crystal  symmetry  method  result
In2LiGeBr5  Cmc2_1  r2SCAN+rVV10  electrons per atom (filled shells, In 5s) 1.9; band centre from the valence band top (filled shells, In 5s) -2.58 eV; electrons per atom (filled shells, In 5p) 0.9; electrons per atom (filled shells, Ge 4s) 2.0; band centre from the valence band top (filled shells, Ge 4s) -6.76 eV; electrons per atom (filled shells, Ge 4p) 1.6
TaNaBr6  R-3  r2SCAN+rVV10  electrons per atom (filled shells, Ta 5d) 3.4; electrons per atom (filled shells, Br 4p) 5.3; band centre from the valence band top (filled shells, Br 4p) -1.61 eV
Al3Zr12Hf  P4/mmm  r²SCAN  electrons per atom (filled shells, Hf 5d) 2.9; band centre from the Fermi level (filled shells, Hf 5d) -1.46 eV; electrons per atom (filled shells, Zr 4d) 3.1; band centre from the Fermi level (filled shells, Zr 4d) -1.50 eV; electrons per atom (filled shells, Al 3p) 2.4; band centre from the Fermi level (filled shells, Al 3p) -2.26 eV
V2CAs  P63/mmc  r²SCAN  electrons per atom (filled shells, V 3d) 3.9; band centre from the Fermi level (filled shells, V 3d) -2.99 eV; electrons per atom (filled shells, C 2p) 3.3; band centre from the Fermi level (filled shells, C 2p) -4.62 eV; electrons per atom (filled shells, As 4s) 1.6; band centre from the Fermi level (filled shells, As 4s) -12.04 eV
La5PdGa4  P4/mmm  r²SCAN  electrons per atom (filled shells, La 5d) 2.2; band centre from the Fermi level (filled shells, La 5d) -1.99 eV; electrons per atom (filled shells, La 4f) 0.2; band centre from the Fermi level (filled shells, La 4f) -1.24 eV; electrons per atom (filled shells, Pd 4d) 9.2; band centre from the Fermi level (filled shells, Pd 4d) -3.19 eV
MoWTe2S2  P-6m2  r2SCAN+rVV10  electrons per atom (filled shells, W 5d) 4.8; band centre from the Fermi level (filled shells, W 5d) -4.32 eV; electrons per atom (filled shells, Mo 4d) 5.5; band centre from the Fermi level (filled shells, Mo 4d) -2.45 eV; electrons per atom (filled shells, Te 5s) 1.8; band centre from the Fermi level (filled shells, Te 5s) -11.49 eV
In2Ir3Zr2  R-3m  r²SCAN  electrons per atom (filled shells, Zr 4d) 2.9; band centre from the Fermi level (filled shells, Zr 4d) -3.26 eV; electrons per atom (filled shells, Ir 5d) 8.0; band centre from the Fermi level (filled shells, Ir 5d) -3.11 eV; electrons per atom (filled shells, In 5s) 1.1; band centre from the Fermi level (filled shells, In 5s) -6.55 eV
Ga4Zn3PdLa2  P-4m2  r²SCAN  electrons per atom (filled shells, Zn 3d) 9.9; band centre from the Fermi level (filled shells, Zn 3d) -7.51 eV; electrons per atom (filled shells, Ga 4s) 1.3; band centre from the Fermi level (filled shells, Ga 4s) -6.38 eV; electrons per atom (filled shells, Ga 4p) 2.6; band centre from the Fermi level (filled shells, Ga 4p) -2.58 eV
Ga4Mg2Sr3  C2/m  r²SCAN  electrons per atom (filled shells, Ga 4s) 1.5; band centre from the Fermi level (filled shells, Ga 4s) -5.99 eV; electrons per atom (filled shells, Ga 4p) 3.0; band centre from the Fermi level (filled shells, Ga 4p) -1.55 eV
V2La5KO13  C2/m  r²SCAN  electrons per atom (filled shells, V 3d) 3.0; band centre from the valence band top (filled shells, V 3d) -3.66 eV; electrons per atom (filled shells, O 2p) 4.8; band centre from the valence band top (filled shells, O 2p) -1.98 eV
Y6Si2C  P2_1/c  r²SCAN  electrons per atom (filled shells, Y 4d) 2.0; band centre from the Fermi level (filled shells, Y 4d) -1.83 eV; electrons per atom (filled shells, Si 3p) 3.3; band centre from the Fermi level (filled shells, Si 3p) -2.18 eV; electrons per atom (filled shells, C 2p) 3.3; band centre from the Fermi level (filled shells, C 2p) -2.28 eV
SnZnCaAs2  Cmc2_1  r²SCAN  electrons per atom (filled shells, Zn 3d) 10; band centre from the valence band top (filled shells, Zn 3d) -7.26 eV; electrons per atom (filled shells, Sn 5s) 1.7; band centre from the valence band top (filled shells, Sn 5s) -6.35 eV; electrons per atom (filled shells, Sn 5p) 2.3; electrons per atom (filled shells, As 4s) 1.7
C11H10Cu2I2N2S  P-1  r2SCAN+rVV10  electrons per atom (filled shells, C 2p) 2.6; band centre from the valence band top (filled shells, C 2p) -6.17 eV; electrons per atom (filled shells, S 3p) 3.9; band centre from the valence band top (filled shells, S 3p) -5.24 eV; electrons per atom (filled shells, I 5p) 5.6; band centre from the valence band top (filled shells, I 5p) -2.27 eV
Au2SrO4  I4_1/a  r²SCAN  electrons per atom (filled shells, Au 5d) 8.8; band centre from the valence band top (filled shells, Au 5d) -3.89 eV; electrons per atom (filled shells, O 2p) 5.0; band centre from the valence band top (filled shells, O 2p) -2.84 eV
(NH4)2VOF4·H2O  P2_1/c  r2SCAN+U+rVV10  electrons per atom (filled shells, O 2p) 4.8; band centre from the valence band top (filled shells, O 2p) -3.97 eV; electrons per atom (filled shells, F 2p) 5.6; band centre from the valence band top (filled shells, F 2p) -4.45 eV
BeMgGeO4  I-4  r²SCAN  electrons per atom (filled shells, Ge 4s) 0.6; band centre from the valence band top (filled shells, Ge 4s) -6.71 eV; electrons per atom (filled shells, Ge 4p) 1.0; band centre from the valence band top (filled shells, Ge 4p) -3.71 eV; electrons per atom (filled shells, O 2p) 5.1; band centre from the valence band top (filled shells, O 2p) -2.04 eV
Sn9TiO20  C2/m  r²SCAN  electrons per atom (filled shells, Ti 3d) 1.9; band centre from the valence band top (filled shells, Ti 3d) -3.23 eV; electrons per atom (filled shells, Sn 5s) 0.6; band centre from the valence band top (filled shells, Sn 5s) -6.70 eV; electrons per atom (filled shells, Sn 5p) 0.9; band centre from the valence band top (filled shells, Sn 5p) -3.98 eV
HfNiGe  Pnma  r²SCAN  electrons per atom (filled shells, Ge 4p) 3.2; band centre from the Fermi level (filled shells, Ge 4p) -3.81 eV
Bi2Sr4Sb  I-42d  r2SCAN+rVV10  electrons per atom (filled shells, Sb 5p) 4.8; band centre from the Fermi level (filled shells, Sb 5p) -1.08 eV
Zn2MgS3  Imm2  r²SCAN  electrons per atom (filled shells, Zn 3d) 10; band centre from the valence band top (filled shells, Zn 3d) -5.81 eV; electrons per atom (filled shells, S 3p) 5.3; band centre from the valence band top (filled shells, S 3p) -2.12 eV
Ga4LaNa  P-6m2  r²SCAN  electrons per atom (filled shells, Ga 4p) 2.1; band centre from the Fermi level (filled shells, Ga 4p) -2.88 eV
RbLaC2O6  C2/c  r²SCAN  electrons per atom (filled shells, Rb 4p) 6.0; band centre from the valence band top (filled shells, Rb 4p) -8.72 eV; electrons per atom (filled shells, La 5d) 1.1; band centre from the valence band top (filled shells, La 5d) -3.83 eV; electrons per atom (filled shells, La 4f) 0.2; band centre from the valence band top (filled shells, La 4f) -2.26 eV
Ga3FeTi2  P6_3/mmc  r²SCAN  electrons per atom (filled shells, Ti 3d) 2.9; band centre from the Fermi level (filled shells, Ti 3d) -1.39 eV; electrons per atom (filled shells, Fe 3d) 6.8; band centre from the Fermi level (filled shells, Fe 3d) -2.46 eV; electrons per atom (filled shells, Ga 4s) 1.0; band centre from the Fermi level (filled shells, Ga 4s) -7.44 eV
TlK2Rb3Br6  C2/m  r2SCAN+rVV10  electrons per atom (filled shells, Tl 6p) 0.8; electrons per atom (filled shells, Br 4p) 5.7; band centre from the valence band top (filled shells, Br 4p) -1.14 eV